The v(Mo)⁰ defect (site 2 of 2) in Mo2VSnS8 (No. 156) (vs. pure elements, 36 atoms/cell) was studied in rVV10, where its formation enthalpy equals 5.1 eV.
Within rev-vdW-DF2, the V(W)⁰ defect (next to 2 S and 4 Se) in TaW3SSe7 (No. 8) (vs. pure elements, 24 atoms/cell) (remark: doubtful: it includes the strain energy of another functional's geometry) is found to have a formation enthalpy of 4.6 eV.
Within HSE, the V(Al)⁰ defect (next to 3 Al and 7 Mg) in BaMg7Al5 (No. 8) (vs. pure elements, 26 atoms/cell) (remark: doubtful: it includes the strain energy of another functional's geometry) is found to have a formation enthalpy of 0.7 eV.
Within HSE, the Ir(i)⁰ defect in Y2IrNi3As4 (No. 115) (vs. pure elements, 30 atoms/cell) (remark: doubtful: it includes the strain energy of another functional's geometry) is found to have a formation enthalpy of 1.6 eV.
The V(Zn)⁰ defect (site 4 of 5) in Hg3Zn5SSe7 (No. 6) (vs. pure elements, 32 atoms/cell) was studied in rev-vdW-DF2 (remark: doubtful: it includes the strain energy of another functional's geometry), where its formation enthalpy equals 2.6 eV.
Within r2SCAN+rVV10, the H(i)⁰ defect in Pb4S3Te (No. 8) (vs. pure elements, 32 atoms/cell) is found to have a formation enthalpy of 1.0 eV.
Within PET-OMat-S (machine-learned potential), the Se(i)⁰ defect in MnZnSnSe4 (No. 74) (vs. pure elements, 28 atoms/cell) is found to have a formation enthalpy of 1.5 eV.
Within GGA-PBEsol, the Hf(i)⁰ defect in Hf2Se3 (No. 163) (Hf-rich limit, 40-atom supercell) is found to have a formation enthalpy of 0.5 eV.
Within LDA, a neutral Zn vacancy (site 5 of 6) in Zn2STe (Cm) (36-atom cell, from the pure elements) (remark: doubtful: it includes the strain energy of another functional's geometry) is found to have a formation enthalpy of 2.9 eV.
The V(S)⁰ defect (site 4 of 7) in Ta3MoS7Se (No. 160) (vs. pure elements, 36 atoms/cell) was studied in rev-vdW-DF2 (remark: doubtful: it includes the strain energy of another functional's geometry), where its formation enthalpy equals 3.1 eV.
Within r²SCAN, the V(Zn)⁰ defect (next to 3 Se and 1 Te) in Zn4Se3Te (No. 38) (vs. pure elements, 32 atoms/cell) is found to have a formation enthalpy of 3.1 eV.
Within optB88-vdW, the V(Si)⁰ defect (next to 3 C) in Si4C3Ge (No. 31) (vs. pure elements, 32 atoms/cell) (remark: doubtful: it includes the strain energy of another functional's geometry) is found to have a formation enthalpy of 0.4 eV.
A neutral Sb vacancy (site 2 of 5) in In5GaPSb5 (Cm) (36-atom cell, from the pure elements) was studied in r²SCAN (remark: doubtful), where its formation enthalpy equals 2.3 eV.
The Hg(Te)⁰ defect in CdHg2SeTe2 (No. 119) (vs. pure elements, 30 atoms/cell) was studied in WC (remark: doubtful: it includes the strain energy of another functional's geometry), where its formation enthalpy equals 1.8 eV.
The Rh(Mg)⁰ defect in MgRh2PdB (No. 123) (vs. pure elements, 30 atoms/cell) was studied in r²SCAN, where its formation enthalpy equals 2.6 eV.
A neutral H interstitial in La2Ir2Ni (C2/m) (30-atom cell, from the pure elements) was studied in optB88-vdW (remark: doubtful: it includes the strain energy of another functional's geometry), where its formation enthalpy equals -0.2 eV.